optB86b-vdW predicts that Ca3AuIn3SiGe (space group P-6) has a theoretical band gap of 0.0 eV.